First-principles data

Compound & System & Functional & Remark & ΔE‡ from the separately adsorbed reactants [eV] \\
\hline
the reaction AlH(CH3)2* + RuF5* → AlH(CH3)2F* + RuF4* on Al/Ru-terminated RuAl(110) & - & RPBE//rev-vdW-DF2 & close to its periodic image, so may depend on the cell's size; only an estimate, as no saddle converged & 1.04 \\
reaction Mo((CH3)3CN)2(N(CH3)2)2* + H* → Mo((CH3)3CN)2(N(CH3)2)* + HN(CH3)2* on Si-terminated Mo3Si(110) & - & r2SCAN+rVV10//rev-vdW-DF2 & the same calculation in rev-vdW-DF2 missed its lab check; a lower path, on which other bonds change too, may exist & 1.41 \\
the reaction SiH4* + Br* → SiH3* + HBr* on Si-terminated tetragonal MoSi2(112) precovered with 6.5 Br per nm² & 1.24 nm² cell & rev-vdW-DF2 & this method missed its lab check on clean surfaces' barriers; the surface itself rearranges; the layer has a lower arrangement that the search missed; the layer rearranges into a higher form than its reference, and a lower one may exist & 2.07 \\
reaction Ru(C2H5)Cp(CO)2* + O* → Ru(C2H5)Cp(CO)* + CO2* on Ru(10-11) & - & r2SCAN+rVV10//rev-vdW-DF2 & the same calculation in rev-vdW-DF2 missed its lab check; the saddle is only one stage's, and another may be higher; the barrier may be far too high, as the path may not begin at the reactant's lowest pose; DFT didn't follow the whole path & 1.76 \\
the reaction Al(C2H5)3* + NiCl2* → Al(C2H5)3Cl* + NiCl* on Al-terminated NiAl(100) & - & r2SCAN+rVV10//rev-vdW-DF2 & the same calculation in rev-vdW-DF2 missed its lab check; close to its periodic image, so may depend on the cell's size; the barrier may be far too high, as the path may not begin at the reactant's lowest pose; only an estimate, as no saddle converged & 0.46 \\
the reaction Mo(N(CH3)2)4* + H* → Mo(N(CH3)2)3* + HN(CH3)2* on Mo(321) precovered with 10.8 H per nm² & 1.67 nm² cell & RPBE//rev-vdW-DF2 & only an estimate, as no saddle converged & 1.21 \\
reaction Rh(C2H4)2(acac)* + O* → Rh(C2H4)2* + CH3C(O)2CHC(CH3)O* on Rh(211) precovered with 7.9 O per nm² & 1.78 nm² cell, acac: acetylacetonate & RPBE//rev-vdW-DF2 & the surface itself rearranges; the layer rearranges into a higher form than its reference, and a lower one may exist; the barrier may be too high, as the path starts above the reactants' lowest state; only an estimate, as no saddle converged & 4.03 \\
MoF6* + SiI3* → MoF5* + SiFI3* on Mo5Si3(110) (Si termination) & - & r2SCAN+rVV10//rev-vdW-DF2 & the same calculation in rev-vdW-DF2 missed its lab check; the path may rise further; a much lower path may exist; only an estimate, as no saddle converged; further bonds break past the saddle & 1.54 \\
Zn(C2H5)2* + WO2Cl2* → Zn(C2H5)2Cl* + WO2Cl* on W(110) & - & RPBE//rev-vdW-DF2 & a pose with a barely broken bond is lower; the path's real top is probably higher; only an estimate, as no saddle converged & 2.14 \\
reaction HfCpNCl* + H* → HfCpN* + HCl* on Hf/N-terminated HfN(100) & - & RPBE//rev-vdW-DF2 & only an estimate, as no saddle converged; a reactant or product has no intact minimum & 3.60 \\
reaction IrCp(CO)2* + O* → Ir(CO)2* + cyclo[CH(O)CHCHCHCH]* on Ir(211) precovered with 7.7 O per nm² & surface cell area 1.82 nm² & optB88-vdW//rev-vdW-DF2 & the same calculation in rev-vdW-DF2 missed its lab check on clean surfaces' barriers; an adsorbed state may be short-lived; a lower path, on which other bonds change too, may exist; only an estimate, as no saddle converged & 2.41 \\
reaction ZrHI3(a) + H(a) → ZrI3(a) + H2(a) on Al-terminated (110) D0₂₃-ZrAl3 & - & optB88-vdW//rev-vdW-DF2 & the same calculation in rev-vdW-DF2 missed its lab check; the saddle is only one stage's, and another may be higher; a lower path, on which other bonds change too, may exist; DFT didn't follow the whole path & 1.13 \\